Calculated properties

With an optimally tuned hybrid (PBE-based), we obtain for AlIn₇P₈ [F4̄3m, No. 216] a tuned short-range Hartree–Fock exchange fraction of 23.3 % and a position variance ⟨r²⟩ − ⟨r⟩² of the tuning Wannier function of 3.67 Å².
Calculations on I-MoCu₂S₄ with an optimally tuned hybrid (PBE-based) yield a tuned short-range Hartree–Fock exchange fraction of 18.9 % and a position variance ⟨r²⟩ − ⟨r⟩² of the tuning Wannier function of 2.45 Å².
With an optimally tuned hybrid (PBE-based), we obtain for zinc-blende ZnS a tuned short-range Hartree–Fock exchange fraction of 31.0 % and a position variance ⟨r²⟩ − ⟨r⟩² of the tuning Wannier function of 3.06 Å².
Calculations on wurtz-stannite SnCdLi₂S₄ with an optimally tuned hybrid (PBE-based) yield a tuned short-range Hartree–Fock exchange fraction of 31.9 % and a position variance ⟨r²⟩ − ⟨r⟩² of the tuning Wannier function of 1.92 Å².
With an optimally tuned hybrid (PBE-based), we obtain for CsAs5S8 [Cm] a tuned short-range Hartree–Fock exchange fraction of 22.0 % and a position variance ⟨r²⟩ − ⟨r⟩² of the tuning Wannier function of 2.28 Å².
Calculations on CdAs₂ [I4₁22, No. 98] with an optimally tuned hybrid (PBE-based) yield a tuned short-range Hartree–Fock exchange fraction of 22.4 % and a position variance ⟨r²⟩ − ⟨r⟩² of the tuning Wannier function of 4.38 Å².
Calculations on AlZnAsSe [R3m, No. 160] with an optimally tuned hybrid (PBE-based) yield a tuned short-range Hartree–Fock exchange fraction of 32.2 % and a position variance ⟨r²⟩ − ⟨r⟩² of the tuning Wannier function of 3.33 Å².
Calculations on sulvanite-type TaCu₃S₄ with an optimally tuned hybrid (PBE-based) yield a tuned short-range Hartree–Fock exchange fraction of 23.2 % and a position variance ⟨r²⟩ − ⟨r⟩² of the tuning Wannier function of 0.64 Å².
Calculations on Cu₂SiSe₃ [Cc, No. 9] with an optimally tuned hybrid (PBE-based) yield a tuned short-range Hartree–Fock exchange fraction of 26.4 % and a position variance ⟨r²⟩ − ⟨r⟩² of the tuning Wannier function of 3.30 Å².
With an optimally tuned hybrid (PBE-based), we obtain for ZnYPO [R3̄m, No. 166] a tuned short-range Hartree–Fock exchange fraction of 21.9 % and a position variance ⟨r²⟩ − ⟨r⟩² of the tuning Wannier function of 3.91 Å².
Calculations on AsTeSe₂ [P1, No. 1] with an optimally tuned hybrid (PBE-based) yield a tuned short-range Hartree–Fock exchange fraction of 25.6 % and a position variance ⟨r²⟩ − ⟨r⟩² of the tuning Wannier function of 3.21 Å².
Calculations on AlLuO₃ [Pnma, No. 62] with an optimally tuned hybrid (PBE-based) yield a tuned short-range Hartree–Fock exchange fraction of 31.5 % and a position variance ⟨r²⟩ − ⟨r⟩² of the tuning Wannier function of 1.06 Å².
With an optimally tuned hybrid (PBE-based), we obtain for V₄CuLi₃O₁₂ [C2, No. 5] a tuned short-range Hartree–Fock exchange fraction of 19.0 % and a position variance ⟨r²⟩ − ⟨r⟩² of the tuning Wannier function of 3.82 Å².
Calculations on ScSbS₃ [P2₁/m, No. 11] with an optimally tuned hybrid (PBE-based) yield a tuned short-range Hartree–Fock exchange fraction of 26.8 % and a position variance ⟨r²⟩ − ⟨r⟩² of the tuning Wannier function of 2.15 Å².
With an optimally tuned hybrid (PBE-based), we obtain for hexagonal La₂O₃ a tuned short-range Hartree–Fock exchange fraction of 22.2 % and a position variance ⟨r²⟩ − ⟨r⟩² of the tuning Wannier function of 1.59 Å².
Calculations on Ga₂SiTe [I4̄2d, No. 122] with an optimally tuned hybrid (PBE-based) yield a tuned short-range Hartree–Fock exchange fraction of 23.1 % and a position variance ⟨r²⟩ − ⟨r⟩² of the tuning Wannier function of 2.73 Å².